Relaxed structures from a DFT study of interstitial O near the interface of SiO2 on Si(001)

They can include metastable forms and reference structures, such as a clean host or a free molecule. Learned potentials proposed many of the starting structures, and made any amorphous part.

A periodic cell (H6O87Si166, charge +1, net moment 1 μB), relaxed in HSE06:
259
Lattice="12.1738 0 0 0 12.1738 0 -0.3008 0.1299 29.8115" pbc="T T T"
O 1.003 8.323 0.017
O 6.014 6.081 0.131
Si 9.379 11.257 0.154
O 3.837 1.376 0.254
Si 2.503 8.94 0.401
O 10.44 10.101 0.513
Si 2.284 0.926 0.565
Si 4.522 5.561 0.643
Si 11.761 7.682 0.647
Si 5.311 1.915 0.735
Si 7.493 6.625 0.714
Si 7.139 10.566 0.669
Si 11.925 3.907 0.769
Si 9.58 3.291 0.932
O 9.891 0.316 1.044
Si 2.349 10.974 1.684
Si 3.544 7.337 1.837
Si 10.935 9.428 1.943
Si 6.132 0.074 1.958
Si 1.132 2.43 1.976
Si 12.122 5.873 2.004
Si 7.225 8.592 1.969
Si 4.835 3.742 2.082
Si 8.435 4.969 2.071
Si 9.676 1.4 2.251
Si 0.543 10.41 3.175
Si 4.188 11.551 3.162
Si 2.936 3.142 3.33
Si 1.788 6.639 3.272
Si 5.341 8.006 3.263
Si 6.654 4.284 3.429
Si 10.271 5.559 3.41
Si 9.066 9.087 3.354
Si 7.821 0.684 3.462
Si 11.601 1.778 3.471
Si 3.558 1.215 4.567
Si 1.143 8.544 4.556
Si 4.76 9.797 4.648
Si 10.894 3.676 4.705
Si 2.38 4.916 4.736
Si 6.004 6.176 4.66
Si 8.456 10.953 4.687
Si -0.033 12.098 4.734
Si 7.214 2.48 4.803
Si 9.667 7.339 4.785
Si 1.794 0.601 6.022
Si 5.34 1.826 6.025
Si 11.54 7.968 6.034
Si 2.939 9.147 5.991
Si 6.604 10.36 6.024
Si 9.077 3.071 6.082
Si 0.535 4.303 6.055
Si 4.214 5.523 6.053
Si 7.811 6.731 6.075
Si 10.273 11.549 6.057
Si 9.671 1.224 7.396
Si 1.154 2.446 7.364
Si 4.787 3.664 7.384
Si 8.438 4.894 7.42
Si -0.065 6.127 7.4
Si 3.57 7.341 7.394
Si 7.208 8.553 7.423
Si 10.888 9.751 7.428
Si 2.365 10.96 7.391
Si 5.987 12.188 7.382
Si 7.819 0.637 8.73
Si 11.5 1.849 8.727
Si 2.967 3.06 8.734
Si 6.609 4.257 8.758
Si 10.277 5.512 8.753
Si 1.756 6.705 8.761
Si 5.388 7.929 8.778
Si 9.049 9.14 8.777
Si 0.536 10.391 8.765
Si 4.177 11.567 8.757
Si -0.074 0.059 10.111
Si 3.558 1.238 10.101
Si 7.224 2.446 10.123
Si 10.899 3.67 10.093
Si 2.373 4.862 10.112
Si 5.987 6.074 10.125
Si 9.639 7.296 10.134
Si 1.123 8.537 10.09
Si 4.785 9.76 10.124
Si 8.435 11.001 10.09
Si 2.939 9.134 11.441
Si 10.254 11.642 11.438
Si 1.736 0.661 11.489
Si 5.375 1.847 11.462
Si 9.07 3.077 11.455
Si 0.569 4.213 11.464
Si 4.17 5.469 11.507
Si 7.81 6.666 11.496
Si 11.482 7.909 11.453
Si 6.619 10.397 11.456
Si 10.828 9.782 12.725
Si 9.677 1.288 12.841
Si -0.006 6.052 12.761
Si 3.55 7.332 12.817
Si 7.195 8.544 12.772
Si 2.307 10.959 12.763
Si 5.987 12.216 12.823
Si 1.153 2.441 12.947
Si 4.768 3.632 12.879
Si 8.444 4.84 12.881
Si 10.38 5.447 14.118
Si 5.37 7.992 14.133
Si 9.016 9.18 14.09
Si 0.467 10.32 14.084
Si 4.112 11.558 14.103
Si 7.812 0.741 14.158
Si 6.589 4.211 14.249
Si 1.767 6.666 14.196
Si 11.466 1.826 14.3
Si 3.001 3.029 14.347
Si 10.019 7.437 15.302
Si 6.129 6.209 15.411
Si 0.836 8.429 15.44
Si 8.264 11.011 15.404
Si 4.608 9.748 15.51
Si 11.947 12.024 15.543
Si 3.524 1.069 15.62
Si 7.138 2.393 15.74
Si 10.947 3.712 15.654
Si 2.517 4.959 15.668
O 11.458 8.019 15.921
Si 8.172 6.636 16.534
Si 6.293 10.932 16.713
Si 2.643 9.285 16.836
Si 10.009 11.516 16.849
Si 1.704 12.245 16.829
Si 8.893 3.561 16.87
Si 5.476 1.064 16.981
Si 0.635 4.485 17.007
Si 4.455 5.634 16.96
O 8.361 5.107 17.077
O 2.188 10.766 17.368
O 0.17 5.935 17.644
H 4.904 4.417 17.699
O 7.943 7.715 17.77
O 10.057 10.27 17.969
O 6.817 10.199 18.135
O 1.253 0.869 18.175
O 3.17 8.441 18.163
O 1.025 3.494 18.259
O 9.139 3.093 18.424
Si 4.256 7.317 18.627
Si 7.096 8.72 18.662
O 10.811 7.886 18.778
Si 11.486 6.408 18.926
Si 1.571 2.185 19.041
O 10.233 5.436 19.076
O 5.696 8.049 19.063
Si 4.57 1.369 19.201
O 3.185 2.257 19.234
Si 10.119 9.257 19.187
Si 9.577 4.08 19.631
O 8.412 9.02 19.845
O 4.247 12.055 19.803
O 3.748 6.679 20.05
O 5.619 2.108 20.196
O 0.313 6.386 20.173
O 0.775 2.003 20.445
H 10.73 9.834 20.376
O 10.707 3.358 20.484
O 8.326 4.534 20.51
H 2.108 10.972 20.634
O 6.064 5.723 20.841
H 2.393 7.955 21.02
O 7.998 1.535 21.144
Si 3.439 11.39 21.065
O 10.591 0.863 21.191
Si 11.536 2.199 21.198
O 8.649 11.229 21.188
Si 4.641 6.28 21.358
Si 8.229 9.717 21.445
Si 6.509 2.024 21.54
Si 7.215 4.886 21.595
O 4.242 10.108 21.645
Si 9.101 0.515 21.724
Si 0.525 6.974 21.657
O 1.698 8.077 21.671
O 6.712 9.45 21.795
O 11.326 7.698 22.088
O 3.329 0.316 22.246
O 6.621 3.502 22.183
O 3.93 5.13 22.225
O 4.863 7.621 22.213
O 9.213 9.049 22.484
Si 5.243 9.16 22.455
O 5.84 1.027 22.634
O 0.797 5.719 22.627
O 11.773 2.684 22.718
O 7.751 5.811 22.809
Si 4.327 1.095 23.244
O 3.893 2.641 23.224
O 9.972 4.601 23.205
O 9.027 0.562 23.329
Si 10.394 8.254 23.264
Si 3.854 4.205 23.556
Si 11.004 3.542 23.856
Si 8.947 5.649 23.888
O 5.26 9.436 24.049
O 9.698 7.063 24.098
Si 1.085 5.333 24.165
O 2.442 4.496 24.261
O 11.257 9.187 24.252
O 11.311 0.278 24.496
Si 9.865 0.971 24.646
O 5.03 4.579 24.604
O 4.264 0.415 24.713
O -0.092 4.368 24.722
O 10.107 2.559 24.763
O 1.166 6.69 25.013
O 1.711 12.03 24.978
O 4.854 7.112 25.101
O 8.425 5.105 25.299
Si 5.526 8.548 25.397
O 7.136 8.505 25.638
Si 0.243 12.195 25.634
Si 3.092 0.12 25.795
Si 4.954 5.663 25.807
O 9.092 0.481 25.945
Si 11.205 9.409 25.873
O 9.626 9.443 26.166
O -0.217 10.781 26.313
Si 1.161 7.392 26.469
O 2.311 8.527 26.478
O 0.343 1.348 26.591
O -0.259 8.16 26.629
O 2.935 1.426 26.74
O 3.684 5.29 26.71
O 6.285 5.753 26.699
Si 8.109 9.287 26.679
Si 7.752 5.09 26.766
O 4.85 9.079 26.769
O 7.488 10.775 26.835
O 3.271 11.034 26.779
O 7.453 3.581 27.229
Si 3.353 9.493 27.243
Si 8.297 12.119 27.226
Si 1.589 1.959 27.479
O 1.789 3.578 27.618
O 1.418 6.225 27.574
O 7.288 1.061 27.78
Si 2.52 5.034 27.795
O 8.716 5.912 27.773
O 8.184 8.499 28.079
Si 7.297 2.534 28.442
O 9.333 11.741 28.401
Si 8.757 7.168 28.828
O 3.071 9.337 28.831
O 1.306 1.246 28.903
H -0.152 4.266 29.169
O 3.226 5.191 29.241
H 6.057 10.48 29.235
O 5.91 2.606 29.282
O 10.294 7.427 29.336
O 8.575 2.819 29.378

A periodic cell (H6O87Si166), relaxed in HSE06:
259
Lattice="12.1738 0 0 0 12.1738 0 -0.3008 0.1299 29.8115" pbc="T T T"
O 0.97 8.329 0.035
O 5.988 6.077 0.133
Si 9.376 11.258 0.143
O 3.827 1.376 0.255
Si 2.465 8.951 0.422
O 10.441 10.112 0.517
Si 2.276 0.92 0.572
Si 5.304 1.916 0.726
Si 4.498 5.556 0.65
Si 7.473 6.621 0.697
Si 11.728 7.681 0.653
Si 7.135 10.569 0.662
Si 11.918 3.91 0.767
Si 9.572 3.294 0.93
O 9.877 0.325 1.031
Si 2.336 10.979 1.707
Si 3.529 7.342 1.837
Si 6.127 0.077 1.953
Si 1.129 2.434 1.974
Si 12.111 5.874 2.004
Si 7.217 8.592 1.957
Si 10.922 9.435 1.95
Si 4.832 3.74 2.083
Si 8.426 4.976 2.064
Si 9.67 1.402 2.244
Si 0.531 10.416 3.188
Si 4.186 11.559 3.167
Si 2.932 3.145 3.33
Si 1.778 6.644 3.273
Si 5.335 8.014 3.254
Si 6.652 4.289 3.426
Si 10.261 5.562 3.406
Si 9.052 9.096 3.352
Si 7.815 0.692 3.458
Si 11.595 1.782 3.466
Si 3.557 1.224 4.573
Si 1.142 8.55 4.558
Si 4.764 9.805 4.646
Si 10.89 3.682 4.7
Si 2.378 4.921 4.734
Si 6.004 6.186 4.651
Si 8.454 10.965 4.686
Si -0.037 12.111 4.739
Si 7.214 2.488 4.803
Si 9.668 7.349 4.777
Si 1.792 0.614 6.026
Si 5.34 1.841 6.029
Si 4.216 5.537 6.045
Si 11.538 7.977 6.03
Si 2.942 9.157 5.987
Si 6.607 10.374 6.023
Si 9.079 3.078 6.082
Si 0.533 4.31 6.051
Si 7.814 6.741 6.065
Si 10.272 11.561 6.059
Si 5.997 0.031 7.383
Si 9.679 1.236 7.402
Si 1.152 2.461 7.37
Si 4.79 3.687 7.384
Si 8.446 4.908 7.41
Si -0.059 6.139 7.393
Si 3.579 7.354 7.388
Si 7.22 8.565 7.412
Si 10.893 9.761 7.425
Si 2.369 10.97 7.386
Si 7.832 0.652 8.737
Si 11.504 1.863 8.743
Si 2.966 3.094 8.733
Si 10.286 5.524 8.745
Si 4.183 11.583 8.745
Si 6.622 4.277 8.751
Si 1.762 6.726 8.752
Si 5.406 7.941 8.764
Si 9.057 9.149 8.772
Si 0.542 10.401 8.761
Si -0.064 0.062 10.116
Si 3.574 1.266 10.075
Si 7.251 2.475 10.119
Si 10.909 3.697 10.104
Si 2.373 4.9 10.119
Si 6.013 6.096 10.121
Si 9.653 7.306 10.127
Si 1.133 8.552 10.088
Si 4.802 9.772 10.102
Si 8.448 11.007 10.09
Si 5.396 1.867 11.431
Si 11.49 7.922 11.45
Si 2.966 9.146 11.419
Si 6.624 10.404 11.445
Si 10.265 11.636 11.449
Si 1.763 0.691 11.462
Si 9.083 3.117 11.474
Si 0.567 4.268 11.485
Si 4.192 5.498 11.492
Si 7.838 6.681 11.501
Si 10.839 9.767 12.744
Si 2.371 10.992 12.718
Si 6.01 0.067 12.793
Si 9.697 1.305 12.823
Si 4.797 3.651 12.84
Si -0.031 6.101 12.811
Si 3.572 7.354 12.812
Si 7.217 8.559 12.765
Si 1.18 2.473 12.915
Si 8.466 4.881 12.929
Si 0.535 10.35 14.005
Si 7.825 0.771 14.131
Si 5.404 7.988 14.134
Si 9.002 9.22 14.111
Si 4.169 11.576 14.097
Si 10.373 5.525 14.223
Si 1.79 6.67 14.191
Si 11.498 1.862 14.255
Si 3.045 3.03 14.297
Si 6.573 4.232 14.257
Si 9.686 7.43 15.449
Si 1.312 8.62 15.388
Si 8.404 11.11 15.407
Si -0.087 12.074 15.448
Si 5.954 6.161 15.464
Si 4.901 9.837 15.492
Si 3.608 1.107 15.601
Si 2.479 4.906 15.623
Si 7.127 2.399 15.718
Si 10.917 3.698 15.661
Si 7.908 6.577 16.624
O 0.266 8.513 16.638
Si 1.814 0.093 16.781
Si 3.005 9.408 16.752
Si 6.508 10.962 16.76
Si 10.249 11.448 16.768
Si 8.853 3.539 16.87
Si 5.538 1.049 16.993
Si 0.645 4.366 16.967
Si 4.304 5.567 17.003
O 8.277 5.057 17.102
Si 10.923 8.481 17.159
O 2.413 10.833 17.291
O 10.424 9.982 17.492
O 0.285 5.807 17.636
H 4.806 4.336 17.682
H 10.025 0.296 17.823
O 7.826 7.618 17.878
O 3.143 8.432 18.075
O 6.89 10.152 18.148
O 1.289 0.785 18.157
O 1.058 3.379 18.207
O 9.097 3.023 18.406
Si 4.168 7.299 18.631
O 10.956 7.738 18.596
Si 7.035 8.674 18.797
Si 11.562 6.28 18.895
Si 1.585 2.097 19.036
O 10.316 5.286 18.991
O 5.554 8.064 18.977
Si 4.599 1.327 19.211
O 3.196 2.185 19.252
Si 9.572 4.012 19.604
O 4.301 12.01 19.815
O 3.708 6.718 20.104
O 5.644 2.084 20.19
O 0.309 6.27 20.199
O 7.846 8.809 20.182
O 0.756 1.941 20.421
O 10.649 3.252 20.489
O 8.334 4.554 20.454
H 2.114 10.991 20.605
O 6.047 5.713 20.82
H 2.375 7.88 21.013
O 8.013 1.466 21.144
O 8.665 11.132 21.138
Si 3.443 11.382 21.066
O 10.602 0.772 21.207
Si 11.519 2.117 21.19
Si 4.669 6.344 21.38
Si 6.541 1.998 21.533
Si 7.224 4.887 21.55
Si 8.103 9.67 21.524
Si 9.098 0.398 21.695
Si 0.5 6.929 21.655
O 1.681 8.023 21.663
O 4.195 10.101 21.701
O 6.664 3.49 22.143
O 11.309 7.657 22.081
O 3.324 0.344 22.217
O 4.995 7.681 22.211
O 3.959 5.218 22.291
O 6.701 9.756 22.303
O 9.181 9.025 22.515
O 5.838 1.045 22.645
O 0.779 5.687 22.648
Si 5.208 9.234 22.596
O 11.778 2.638 22.698
O 7.759 5.79 22.781
Si 4.315 1.123 23.219
O 3.885 2.672 23.178
O 9.974 4.569 23.194
Si 10.366 8.231 23.237
O 9.013 0.468 23.31
Si 3.858 4.224 23.565
Si 10.999 3.495 23.829
Si 8.949 5.626 23.864
O 9.705 7.027 24.099
Si 1.068 5.297 24.176
O 11.252 9.14 24.247
O 4.981 9.411 24.197
O 2.446 4.494 24.284
O 11.294 0.236 24.496
Si 9.84 0.919 24.612
O 5.03 4.527 24.645
O 4.226 0.447 24.693
O 10.082 2.509 24.717
O -0.094 4.301 24.718
O 1.132 6.647 25.043
O 1.685 11.991 24.986
O 4.799 7.051 25.162
O 8.409 5.085 25.279
Si 5.427 8.506 25.468
O 7.05 8.506 25.634
Si 0.214 12.148 25.639
Si 4.942 5.603 25.85
Si 3.075 12.272 25.776
O 9.069 0.462 25.932
Si 11.17 9.363 25.855
O 9.583 9.409 26.135
O -0.252 10.735 26.316
Si 1.12 7.361 26.487
O 2.256 8.511 26.516
O 0.315 1.298 26.607
O 11.867 8.121 26.644
Si 8.065 9.266 26.649
Si 7.757 5.061 26.749
O 6.283 5.712 26.728
O 3.293 11 26.741
O 2.907 1.386 26.75
O 3.684 5.211 26.765
O 7.465 10.758 26.841
O 4.805 8.983 26.888
O 7.472 3.547 27.214
Si 8.287 12.098 27.215
Si 3.31 9.476 27.267
Si 1.561 1.918 27.484
O 1.755 3.538 27.642
O 1.401 6.194 27.593
O 7.285 1.036 27.796
Si 2.491 4.993 27.819
O 8.72 5.883 27.764
O 8.155 8.47 28.049
Si 7.296 2.518 28.436
O 9.33 11.725 28.389
Si 8.736 7.151 28.805
O 1.288 1.208 28.915
O 3.007 9.384 28.856
H -0.162 4.272 29.168
H 6.047 10.485 29.232
O 5.903 2.602 29.272
O 3.181 5.164 29.276
O 10.261 7.425 29.346
O 8.563 2.816 29.384

A periodic cell (H6O87Si166, charge -1, net moment 1 μB), relaxed in HSE06:
259
Lattice="12.1738 0 0 0 12.1738 0 -0.3008 0.1299 29.8115" pbc="T T T"
O 0.969 8.328 0.038
O 5.985 6.075 0.135
Si 9.374 11.261 0.132
O 3.826 1.375 0.254
Si 2.464 8.954 0.421
O 10.439 10.117 0.516
Si 2.274 0.921 0.573
Si 5.305 1.914 0.724
Si 4.495 5.555 0.651
Si 7.472 6.62 0.697
Si 11.727 7.683 0.658
Si 7.134 10.568 0.658
Si 11.915 3.909 0.772
Si 9.569 3.294 0.933
O 9.868 0.329 1.023
Si 2.333 10.979 1.71
Si 3.526 7.342 1.837
Si 10.918 9.438 1.95
Si 6.126 0.076 1.953
Si 1.126 2.432 1.978
Si 12.108 5.874 2.009
Si 7.215 8.591 1.957
Si 4.83 3.737 2.084
Si 8.422 4.975 2.067
Si 9.666 1.4 2.245
Si 0.527 10.413 3.191
Si 4.184 11.557 3.17
Si 2.931 3.141 3.335
Si 1.776 6.641 3.277
Si 5.332 8.011 3.258
Si 6.648 4.286 3.43
Si 10.258 5.558 3.412
Si 9.049 9.093 3.353
Si 7.812 0.689 3.461
Si 11.592 1.776 3.468
Si 3.554 1.22 4.58
Si 1.136 8.545 4.563
Si 10.886 3.675 4.706
Si 2.372 4.917 4.739
Si 5.998 6.182 4.657
Si 4.761 9.803 4.65
Si 8.45 10.96 4.69
Si -0.042 12.105 4.745
Si 7.209 2.485 4.807
Si 9.661 7.346 4.782
Si 1.787 0.606 6.034
Si 5.337 1.837 6.038
Si 11.531 7.97 6.037
Si 2.938 9.153 5.989
Si 6.604 10.369 6.03
Si 9.074 3.072 6.089
Si 0.527 4.302 6.061
Si 4.208 5.53 6.053
Si 7.807 6.736 6.073
Si 10.266 11.555 6.066
Si 9.672 1.23 7.411
Si 1.146 2.45 7.382
Si 4.781 3.68 7.396
Si 8.44 4.901 7.419
Si -0.07 6.131 7.403
Si 3.573 7.352 7.392
Si 7.213 8.559 7.423
Si 10.884 9.754 7.433
Si 2.362 10.96 7.394
Si 5.995 12.199 7.392
Si 2.958 3.08 8.749
Si 4.181 11.567 8.749
Si 7.828 0.645 8.753
Si 11.495 1.854 8.755
Si 6.615 4.268 8.761
Si 10.273 5.519 8.761
Si 1.754 6.726 8.754
Si 5.398 7.932 8.776
Si 9.05 9.141 8.786
Si 0.532 10.394 8.771
Si -0.078 0.051 10.129
Si 3.569 1.239 10.086
Si 7.24 2.469 10.135
Si 10.897 3.688 10.117
Si 2.368 4.902 10.117
Si 6.011 6.086 10.132
Si 1.114 8.544 10.1
Si 4.792 9.76 10.116
Si 8.44 10.997 10.107
Si 9.64 7.3 10.15
Si 5.393 1.828 11.447
Si 2.947 9.136 11.428
Si 1.751 0.671 11.472
Si 9.069 3.116 11.495
Si 0.557 4.292 11.482
Si 4.191 5.479 11.493
Si 7.825 6.676 11.531
Si 11.473 7.923 11.478
Si 6.618 10.379 11.462
Si 10.256 11.62 11.471
Si 2.324 10.963 12.744
Si 9.675 1.294 12.833
Si 4.795 3.621 12.835
Si -0.048 6.105 12.844
Si 3.563 7.337 12.802
Si 7.203 8.55 12.809
Si 10.805 9.755 12.79
Si 6.007 12.2 12.821
Si 1.201 2.5 12.88
Si 8.469 4.882 12.962
Si 5.365 7.977 14.146
Si 0.491 10.321 14.067
Si 4.132 11.548 14.098
Si 7.841 0.679 14.174
Si 11.514 1.92 14.184
Si 6.571 4.182 14.249
Si 1.789 6.685 14.197
Si 8.984 9.186 14.185
Si 3.04 3.044 14.305
Si 10.362 5.556 14.29
Si 5.926 6.112 15.412
Si 1.119 8.53 15.442
Si -0.088 12.17 15.367
Si 4.749 9.79 15.518
Si 8.39 11.04 15.528
Si 3.59 1.103 15.586
Si 10.948 3.693 15.65
Si 2.511 4.94 15.636
Si 9.684 7.444 15.583
Si 7.13 2.334 15.707
Si 7.84 6.468 16.639
Si 10.364 11.459 16.743
Si 1.775 0.123 16.754
Si 8.891 3.44 16.837
Si 2.808 9.364 16.818
Si 6.392 10.927 16.803
Si 5.508 1.038 16.978
Si 0.661 4.416 16.954
O 8.272 4.931 16.972
Si 4.324 5.641 17.034
O 11.064 10.047 17.241
O 2.298 10.843 17.287
Si 10.229 8.68 17.542
O 0.293 5.882 17.579
H 4.795 4.394 17.708
H 10.114 0.208 17.883
O 7.499 7.184 18.029
O 8.806 9.197 18.032
O 1.259 0.86 18.11
O 3.103 8.458 18.148
O 1.054 3.458 18.224
O 6.638 10.195 18.219
O 9.166 3.024 18.401
O 11.092 7.861 18.643
Si 4.267 7.422 18.667
Si 7.26 8.701 18.707
Si 11.581 6.348 18.848
O 10.303 5.375 18.902
Si 1.579 2.149 19.012
O 5.606 8.193 19.014
Si 4.583 1.347 19.192
O 3.188 2.219 19.226
Si 9.615 4.078 19.554
O 4.267 12.043 19.814
O 3.755 6.776 20.114
O 5.625 2.108 20.175
O 0.292 6.243 20.178
O 7.784 8.754 20.273
O 0.763 1.967 20.403
O 8.378 4.582 20.43
O 10.717 3.363 20.457
H 2.117 10.979 20.633
O 6.08 5.731 20.812
H 2.398 7.821 20.968
O 10.582 0.841 21.142
O 7.99 1.446 21.104
Si 11.519 2.17 21.15
O 8.71 11.12 21.135
Si 3.445 11.396 21.073
Si 4.723 6.398 21.372
Si 6.537 2.013 21.504
Si 7.26 4.906 21.52
Si 8.103 9.668 21.536
Si 0.503 6.928 21.618
O 1.695 8.006 21.601
Si 9.101 0.408 21.654
O 4.22 10.142 21.731
O 6.702 3.502 22.11
O 11.325 7.673 22.068
O 3.313 0.371 22.218
O 5.062 7.716 22.232
O 4.003 5.27 22.292
O 6.734 9.839 22.377
O 9.189 9.043 22.549
O 5.833 1.077 22.634
O 0.78 5.696 22.631
Si 5.248 9.275 22.607
O 11.775 2.64 22.679
O 7.786 5.793 22.772
Si 4.312 1.155 23.204
O 3.89 2.707 23.163
O 9.989 4.565 23.201
Si 10.382 8.237 23.229
O 9.038 0.509 23.275
Si 3.884 4.262 23.545
Si 11.02 3.495 23.823
Si 8.967 5.63 23.858
O 9.737 7.023 24.098
Si 1.082 5.314 24.155
O 11.276 9.134 24.25
O 4.982 9.426 24.215
O 2.475 4.538 24.271
O 11.301 0.226 24.49
Si 9.852 0.926 24.591
O 5.05 4.536 24.644
O 4.225 0.481 24.686
O 10.118 2.51 24.73
O -0.062 4.298 24.703
O 1.129 6.66 25.033
O 1.689 11.992 24.986
O 4.792 7.058 25.179
O 8.419 5.095 25.276
Si 5.427 8.513 25.472
O 7.052 8.499 25.643
Si 0.218 12.145 25.635
Si 3.083 12.281 25.767
O 9.069 0.46 25.906
Si 4.95 5.606 25.85
Si 11.179 9.361 25.853
O 9.591 9.405 26.135
O -0.247 10.735 26.32
Si 1.127 7.365 26.478
O 2.262 8.518 26.512
O 0.316 1.295 26.606
Si 8.072 9.265 26.645
Si 7.765 5.068 26.742
O 6.292 5.719 26.73
O 11.875 8.124 26.654
O 3.307 11.007 26.731
O 2.908 1.387 26.754
O 3.701 5.195 26.771
O 7.475 10.759 26.837
O 4.811 8.986 26.9
O 7.479 3.554 27.213
Si 8.297 12.102 27.197
Si 3.315 9.484 27.263
Si 1.561 1.917 27.483
O 1.754 3.537 27.644
O 1.414 6.195 27.581
O 7.296 1.042 27.782
Si 2.497 4.99 27.814
O 8.726 5.887 27.765
O 8.163 8.476 28.052
Si 7.3 2.519 28.429
O 9.335 11.732 28.38
Si 8.737 7.153 28.805
O 1.286 1.21 28.916
O 3 9.396 28.852
H -0.165 4.271 29.173
H 6.042 10.484 29.23
O 5.906 2.594 29.267
O 3.178 5.163 29.277
O 8.563 2.817 29.384
O 10.261 7.424 29.351
